First-principles data

crystal; symmetry; case; method; remark; result
4H-SiC; -; B–B defect pair (BSi–BC), 4H polytype, charge 0, Cs symmetry, local vibrational mode: the highest of 2, mostly of atoms other than the defect's B and B, in a phonon gap; DFT (r2SCAN); its lab check passed, but had no case like this; isotope shift of the harmonic wavenumber (¹⁰B in place of ¹¹B at both of the defect's B) 1.3 cm-1
InGaZnO4; P2/m; Hf on In's site next to W on In's site, with its cations ordered, on the In site with 6 O neighbours at a mean 2.19 Å and the In site with 6 O neighbours at a mean 2.19 Å, net spin 1 μB at charge +3 and 2 μB at charge +2, in a metastable form at charge +3; DFT (r2SCAN); "the pair isn't bound at some charges; from an extrapolated curve; such values missed their lab check"; "relaxation energy (charge +2, from the geometry of charge +3) 0.76 eV; Huang Rhys factor (charge +2, from the geometry of charge +3) 19"
Si(110) with a SiO2 interlayer beneath HfO2; -; Si dangling bond (backed by three Si, a centre of the Pb family) with added F near the interface, 0.9 Å into the silicon from its upper (110) interface with SiO2 (interface 1); HISS; "one site in one model; the site was built around H, so may be tight; a lower structure may be missing; not checked against measurements"; "binding energy (positive if bound) relative to a free F atom (charge 0 before and after) 5.03 eV; binding energy (positive if bound) relative to a free F atom (Fermi level at the VBM of Si) 4.61 eV; binding energy (positive if bound) relative to a free F atom (Fermi level at mid-gap of Si) 5.03 eV; binding energy (positive if bound) relative to a free F atom (Fermi level at the CBM of Si) 5.03 eV"
Nb; Im-3m; in tension along [100], other stresses relaxed; DFT (r2SCAN); past the first instability in r2SCAN; transverse strain (along [010], at 5% tensile strain) -1.6 %